Relaxed structures from a DFT study of Ta on Hf's site next to interstitial H in HfZrO4 (Pc)

They can include metastable forms and reference structures, such as a clean host or a free molecule. Learned potentials proposed many of the starting structures, and made any amorphous part.

A periodic cell (HHf23O96TaZr24, charge -1, net moment 1 μB), relaxed in HSE06:
145
Lattice="-5.2731 -10.1022 5.0861 -5.25 5.0511 -10.1482 5.2808 -5.0511 -10.1641" pbc="T T T"
Zr -0.128 -1.141 -17.802
O -1.418 -4.866 -16.473
O -1.386 0.179 -16.529
O -0.699 -2.192 -15.974
Hf -2.472 -6.202 -15.186
Hf 0.195 -3.866 -15.223
Hf -2.428 -1.164 -15.243
Ta -4.875 -8.623 -14.911
H -4.77 -6.873 -14.515
O -3.803 -0.168 -13.96
O -1.173 0.196 -13.998
O -3.744 -5.098 -13.908
O -1.152 -4.88 -13.947
O -2.005 -7.202 -13.373
O 0.707 -2.855 -13.438
O -4.547 -2.833 -13.405
O -1.91 -2.161 -13.446
O -4.711 -8.217 -12.846
Zr -5.374 -6.26 -12.661
Zr -0.142 -6.232 -12.674
Zr 2.503 -3.86 -12.67
Zr -0.135 -1.163 -12.715
Zr -2.784 1.202 -12.692
Zr -2.737 -8.925 -12.601
Zr -2.741 -3.817 -12.64
O 3.669 -5.082 -11.566
O -3.988 -10.371 -11.387
O -1.365 -9.943 -11.401
O -4.019 -5.257 -11.382
O 1.143 -5.218 -11.399
O -1.42 -4.867 -11.39
O -4.031 -0.174 -11.404
O -1.401 0.195 -11.431
O -0.714 -7.261 -10.877
O 1.885 -2.853 -10.883
O -3.356 -2.844 -10.855
O -5.974 -2.202 -10.861
O -0.738 -2.197 -10.914
O -3.35 2.217 -10.887
O -5.968 -7.203 -10.775
O -3.263 -7.971 -10.724
Hf -2.442 -11.3 -10.153
Hf -5.053 -8.923 -10.194
Hf 2.803 -6.238 -10.163
Hf 0.162 -3.863 -10.15
Hf -2.442 -1.157 -10.15
Hf 0.197 -8.939 -10.147
Hf -2.434 -6.23 -10.115
Hf -5.078 -3.884 -10.136
Hf -5.077 1.175 -10.13
O 4.121 -4.839 -8.987
O -3.82 -10.285 -8.879
O -1.181 -9.932 -8.877
O -3.817 -5.224 -8.861
O 1.455 -5.222 -8.883
O -6.457 -4.868 -8.881
O -1.18 -4.882 -8.867
O -3.81 -0.17 -8.869
O -6.443 0.177 -8.858
O -1.179 0.175 -8.902
O -1.922 -12.294 -8.392
O 0.724 -7.907 -8.36
O 0.725 -2.862 -8.353
O -1.912 -2.193 -8.369
O -4.54 2.214 -8.352
O -4.565 -7.937 -8.317
O -7.203 -7.21 -8.307
O -1.912 -7.225 -8.301
O 3.358 -7.218 -8.338
O -4.559 -2.869 -8.327
O -7.186 -2.189 -8.325
Zr -0.16 -11.33 -7.613
Zr -2.781 -8.929 -7.615
Zr 2.49 -8.905 -7.602
Zr -5.415 -6.247 -7.602
Zr -0.139 -6.238 -7.593
Zr -8.077 -3.888 -7.61
Zr -2.783 -3.859 -7.59
Zr 2.492 -3.871 -7.636
Zr -5.428 -1.196 -7.575
Zr -0.148 -1.187 -7.62
Zr -2.782 1.196 -7.6
O -1.409 0.167 -6.361
O -4.043 -10.29 -6.338
O 1.198 -10.301 -6.308
O -1.412 -9.976 -6.334
O -4.048 -5.236 -6.325
O 1.226 -5.222 -6.336
O -9.373 -5.147 -6.281
O -6.689 -4.866 -6.333
O -1.413 -4.871 -6.325
O -4.056 -0.182 -6.327
O -0.805 -12.519 -5.98
O -3.339 -7.918 -5.797
O 1.909 -7.894 -5.817
O -0.713 -7.254 -5.796
O -5.981 -7.234 -5.784
O 1.931 -2.858 -5.815
O -8.593 -2.84 -5.835
O -3.36 -2.848 -5.805
O -5.999 -2.183 -5.753
O -0.717 -2.204 -5.834
O -3.335 2.16 -5.79
Hf -2.442 -11.304 -5.079
Hf -5.08 -8.922 -5.081
Hf -7.735 -6.205 -5.071
Hf -2.449 -6.232 -5.069
Hf -5.091 -3.871 -5.064
Hf 0.183 -3.857 -5.058
Hf -2.444 -1.17 -5.06
Hf 0.188 -8.917 -5.045
O -3.813 -10.295 -3.821
O -1.184 -9.937 -3.819
O -9.064 -5.164 -3.794
O -3.817 -5.225 -3.801
O -6.446 -4.874 -3.799
O -1.187 -4.889 -3.804
O -3.808 -0.176 -3.788
O -1.17 0.174 -3.841
O -1.896 -12.302 -3.296
O -4.556 -7.933 -3.278
O -7.202 -7.223 -3.271
O -1.926 -7.242 -3.273
O -4.586 -2.872 -3.26
O 0.698 -2.861 -3.271
O -1.92 -2.227 -3.32
Zr -2.773 -8.932 -2.547
Zr -5.41 -6.246 -2.536
Zr -0.158 -6.227 -2.52
Zr -2.781 -3.864 -2.528
Zr -0.169 -1.147 -2.475
O -4.04 -10.294 -1.268
O -1.399 -9.937 -1.282
O -4.047 -5.254 -1.247
O -1.428 -4.882 -1.247
O -5.992 -7.273 -0.756
O -3.338 -7.921 -0.746
O -3.371 -2.861 -0.743
O -0.735 -2.239 -0.714
Hf -2.456 -11.281 0.013
Hf -5.088 -8.936 -0.012
Hf -2.464 -6.246 0.022
O -3.839 -10.29 1.28
O -3.821 -5.215 1.288
O -4.539 -7.896 1.737

A periodic cell (HHf23O96TaZr24, charge -2), relaxed in HSE06:
145
Lattice="-5.2731 -10.1022 5.0861 -5.25 5.0511 -10.1482 5.2808 -5.0511 -10.1641" pbc="T T T"
Zr -0.139 -1.183 -17.762
O -1.418 -4.85 -16.487
O -1.39 0.183 -16.485
O -0.725 -2.204 -15.959
Hf -2.472 -6.204 -15.241
Hf 0.195 -3.872 -15.235
Hf -2.434 -1.178 -15.225
O -3.814 -5.23 -13.965
O -1.173 -4.88 -13.981
O -3.791 -0.162 -13.954
O -1.15 0.178 -13.954
O -4.54 -7.938 -13.442
O -1.916 -7.236 -13.449
O 0.714 -2.853 -13.44
O -1.928 -2.17 -13.421
O -4.613 -2.973 -13.199
Zr -2.764 -8.923 -12.697
Zr -5.373 -6.266 -12.664
Zr -0.125 -6.255 -12.723
Zr -2.775 -3.867 -12.701
Zr 2.502 -3.872 -12.707
Zr -0.106 -1.152 -12.674
Zr -2.762 1.198 -12.676
O -4.03 -10.289 -11.398
O -1.394 -9.919 -11.413
O -4.015 -5.236 -11.427
O 1.226 -5.235 -11.443
O 3.838 -4.884 -11.423
O -1.374 -4.848 -11.447
O -4.007 -0.175 -11.397
O -1.405 0.189 -11.406
O -0.7 -7.249 -10.96
O -3.362 -7.884 -10.948
O 1.905 -2.848 -10.924
O -0.685 -2.167 -10.875
O -3.356 2.204 -10.888
O -5.967 -7.249 -10.849
O -3.287 -2.878 -10.844
O -5.907 -2.134 -10.759
Hf 0.204 -8.919 -10.177
Hf 2.811 -6.263 -10.161
Hf -2.452 -6.203 -10.232
Hf 0.192 -3.87 -10.181
Hf -2.424 -11.263 -10.126
Hf -5.035 -8.92 -10.112
Hf -5.047 -3.863 -10.142
Hf -2.438 -1.187 -10.127
Hf -5.081 1.173 -10.129
O -3.76 -10.237 -8.859
O -1.135 -9.919 -8.858
O -3.798 -5.222 -8.925
O 1.449 -5.208 -8.925
O -6.446 -4.861 -8.876
O 4.08 -4.888 -8.891
O -1.198 -4.838 -8.903
O -3.809 -0.158 -8.876
O -6.452 0.188 -8.854
O -1.182 0.18 -8.88
O -1.915 -7.242 -8.572
O 0.767 -7.875 -8.452
O -1.916 -12.299 -8.363
O -7.196 -7.236 -8.354
O 0.724 -2.864 -8.374
O -4.518 -7.899 -8.333
O 3.341 -7.232 -8.327
O -4.525 -2.85 -8.345
O -7.197 -2.169 -8.321
O -1.917 -2.179 -8.321
O -4.544 2.191 -8.325
Zr -0.182 -6.224 -7.704
Zr -0.142 -11.283 -7.572
Zr 2.434 -8.921 -7.594
Zr -5.41 -6.223 -7.609
Zr -8.058 -3.859 -7.607
Zr -2.788 -3.905 -7.559
Zr 2.48 -3.886 -7.607
Zr -5.421 -1.195 -7.604
Zr -0.142 -1.191 -7.618
Zr -2.774 1.19 -7.592
Zr -2.672 -8.792 -7.523
O -4.187 -5.072 -6.475
O 1.186 -10.251 -6.35
O -0.956 -7.574 -6.35
O 1.206 -5.26 -6.363
O -4.059 -10.21 -6.324
O -1.48 -10.026 -6.298
O -9.332 -5.231 -6.328
O -1.394 -5.039 -6.291
O -6.744 -4.877 -6.324
O -4.049 -0.173 -6.335
O -1.399 0.168 -6.332
O -0.737 -12.345 -5.802
O -3.418 -7.752 -5.794
O -6.011 -7.246 -5.808
O 1.91 -2.867 -5.807
O -8.635 -2.843 -5.802
O -3.331 -2.849 -5.784
O -5.988 -2.19 -5.807
O -0.714 -2.238 -5.819
O -3.343 2.207 -5.791
O 1.807 -7.861 -5.746
Hf 0.169 -13.994 -5.08
Hf -5.094 -8.907 -5.056
Hf -7.732 -6.23 -5.068
Hf -5.089 -3.894 -5.091
Hf 0.169 -3.917 -5.078
Hf -2.437 -1.19 -5.062
Hf -2.474 -11.313 -5.041
Hf 0.007 -8.784 -4.963
Ta -2.123 -6.555 -4.858
H -0.356 -6.723 -4.464
O -3.825 -5.313 -3.895
O -3.836 -10.291 -3.814
O -1.188 -10.022 -3.75
O -9.093 -5.241 -3.789
O -6.464 -4.877 -3.804
O -1.236 -4.783 -3.769
O -3.821 -0.171 -3.82
O -1.183 0.172 -3.808
O -7.176 -7.247 -3.276
O -4.545 -2.896 -3.289
O 0.699 -2.878 -3.272
O -1.936 -2.171 -3.254
O -1.921 -12.329 -3.249
O -4.549 -7.954 -3.242
O -2.08 -6.97 -2.837
Zr -5.39 -6.24 -2.565
Zr -2.8 -3.937 -2.594
Zr -2.737 -8.913 -2.543
Zr -0.141 -6.198 -2.496
Zr -0.166 -1.205 -2.53
O -4.026 -10.283 -1.273
O -4.039 -5.234 -1.285
O -1.386 -9.908 -1.243
O -1.376 -4.807 -1.227
O -3.348 -2.862 -0.765
O -3.331 -7.94 -0.651
O -5.973 -7.247 -0.732
O -0.705 -2.172 -0.686
Hf -2.454 -11.276 -0.002
Hf -5.074 -8.915 0.007
Hf -2.433 -6.228 -0.017
O -3.833 -10.291 1.271
O -3.815 -5.222 1.254
O -4.585 -7.925 1.826

A periodic cell (HHf23O96TaZr24, charge -2), relaxed in HSE06:
145
Lattice="-5.2731 -10.1022 5.0861 -5.25 5.0511 -10.1482 5.2808 -5.0511 -10.1641" pbc="T T T"
Zr -0.148 -1.142 -17.812
O -1.436 -4.905 -16.465
O -1.39 0.174 -16.529
O -0.713 -2.203 -15.967
Hf 0.167 -3.881 -15.225
Hf -2.43 -1.159 -15.239
Hf -2.539 -6.336 -15.088
Ta -4.702 -8.668 -14.936
H -4.47 -6.945 -14.497
O -3.807 -0.158 -13.963
O -1.171 0.203 -14
O -3.76 -5.075 -13.899
O -1.158 -4.862 -13.932
O 0.696 -2.855 -13.436
O -4.541 -2.814 -13.401
O -1.917 -2.144 -13.432
O -1.978 -7.111 -13.22
O -4.786 -8.241 -12.845
Zr -2.812 -8.905 -12.679
Zr -5.377 -6.265 -12.658
Zr -0.136 -6.223 -12.657
Zr 2.489 -3.858 -12.685
Zr -0.134 -1.159 -12.716
Zr -2.787 1.206 -12.695
Zr -2.733 -3.819 -12.646
O 3.683 -5.062 -11.578
O -3.992 -10.371 -11.386
O -1.356 -9.935 -11.42
O -4.022 -5.248 -11.384
O 1.158 -5.206 -11.393
O -1.41 -4.845 -11.374
O -4.034 -0.17 -11.404
O -1.406 0.203 -11.434
O 1.888 -2.851 -10.886
O -5.973 -2.199 -10.883
O -0.73 -2.182 -10.904
O -3.353 2.217 -10.886
O -5.966 -7.195 -10.77
O -0.678 -7.231 -10.811
O -3.351 -2.841 -10.845
O -3.28 -7.952 -10.736
Hf -2.43 -11.284 -10.159
Hf -5.043 -8.922 -10.203
Hf 2.813 -6.22 -10.163
Hf -2.444 -1.15 -10.151
Hf 0.192 -8.946 -10.136
Hf -2.425 -6.237 -10.125
Hf -5.075 -3.874 -10.143
Hf 0.162 -3.858 -10.148
Hf -5.081 1.174 -10.122
O 4.107 -4.831 -8.996
O -3.815 -10.283 -8.884
O -1.165 -9.953 -8.871
O -3.815 -5.222 -8.868
O 1.452 -5.223 -8.885
O -6.453 -4.88 -8.908
O -1.181 -4.874 -8.858
O -3.812 -0.177 -8.867
O -6.441 0.164 -8.859
O -1.179 0.174 -8.908
O -1.919 -12.295 -8.368
O 0.725 -2.863 -8.352
O -7.164 -2.212 -8.382
O -1.915 -2.193 -8.369
O -4.569 -7.938 -8.318
O 0.72 -7.915 -8.344
O -7.211 -7.205 -8.309
O -1.921 -7.223 -8.296
O 3.352 -7.228 -8.346
O -4.567 -2.873 -8.314
O -4.562 2.177 -8.326
Zr -8.075 -3.889 -7.674
Zr 2.509 -3.871 -7.652
Zr -0.123 -11.374 -7.554
Zr -2.772 -8.936 -7.615
Zr 2.49 -8.924 -7.572
Zr -5.413 -6.247 -7.62
Zr -0.136 -6.241 -7.602
Zr -2.785 -3.861 -7.598
Zr -5.458 -1.195 -7.556
Zr -0.151 -1.188 -7.633
Zr -2.798 1.206 -7.595
O -6.693 -4.856 -6.361
O -1.421 0.155 -6.374
O -4.049 -10.283 -6.344
O 1.169 -10.249 -6.296
O -1.429 -9.952 -6.333
O -4.047 -5.242 -6.332
O 1.224 -5.217 -6.342
O -9.335 -5.121 -6.268
O -1.417 -4.861 -6.324
O -4.07 -0.196 -6.321
O -8.717 -2.715 -6.116
O -0.78 -12.436 -5.873
O -3.341 -7.914 -5.796
O 1.905 -7.873 -5.809
O -5.981 -7.231 -5.797
O -0.715 -7.236 -5.796
O 1.933 -2.866 -5.808
O -3.37 -2.849 -5.803
O -0.72 -2.202 -5.835
O -3.337 2.156 -5.777
O -6.052 -2.219 -5.718
Hf -2.43 -11.308 -5.082
Hf -5.079 -8.919 -5.082
Hf -7.722 -6.209 -5.084
Hf -2.451 -6.228 -5.075
Hf -5.094 -3.884 -5.07
Hf 0.181 -3.857 -5.067
Hf -2.451 -1.171 -5.066
Hf 0.185 -8.902 -5.045
O -1.178 0.17 -3.859
O -3.82 -10.284 -3.828
O -1.172 -9.945 -3.822
O -9.128 -5.287 -3.786
O -3.825 -5.225 -3.802
O -6.461 -4.882 -3.827
O -1.194 -4.881 -3.806
O -3.816 -0.182 -3.791
O -1.926 -12.262 -3.257
O -4.558 -7.925 -3.28
O -7.201 -7.236 -3.288
O -1.924 -7.243 -3.285
O -4.593 -2.877 -3.258
O 0.688 -2.859 -3.267
O -1.919 -2.217 -3.313
Zr -2.775 -8.931 -2.559
Zr -5.428 -6.23 -2.537
Zr -0.159 -6.219 -2.526
Zr -2.792 -3.857 -2.525
Zr -0.177 -1.143 -2.481
O -4.04 -10.303 -1.281
O -1.398 -9.936 -1.294
O -4.043 -5.258 -1.246
O -1.427 -4.871 -1.246
O -3.337 -7.928 -0.765
O -6.011 -7.286 -0.786
O -3.363 -2.857 -0.746
O -0.721 -2.223 -0.713
Hf -2.458 -11.286 -0.004
Hf -5.103 -8.942 -0.045
Hf -2.467 -6.243 0.009
O -3.854 -10.308 1.267
O -3.802 -5.22 1.297
O -4.564 -7.902 1.657
